## oxygen-vacancy–nitrogen complex near the amorphous HfO$_2$/amorphous SiO$_2$ interface (model no. 2), at a depth of 1.0 Å in amorphous HfO$_2$ from interface 1
HSE06 results
remark: one site in one model; not checked against measurements
detachment energy of nitrogen as a free atom, with the charge state staying at +1: 3.48 eV
detachment energy of nitrogen as a free atom, with the charge state staying at 0: 5.88 eV
binding energy E$_b$ referenced to an isolated N atom, positive for a bound state, for the Fermi level at the conduction band minimum of amorphous HfO$_2$: 9.42 eV

## N-decorated V_O near the interface between amorphous Al$_2$O$_3$ and the ($\bar{2}$01) face of β-Ga$_2$O$_3$, at a depth of 0.7 Å in amorphous Al$_2$O$_3$ from interface 2
r2SCAN results
remark: one site in one model; not checked against measurements
detachment energy of nitrogen as a free atom, with the charge state staying at +1: 3.41 eV
detachment energy of nitrogen as a free atom, with the charge state staying at 0: 5.36 eV
binding energy (positive if bound) relative to a free N atom (Fermi level at the CBM of β-Ga2O3): 6.81 eV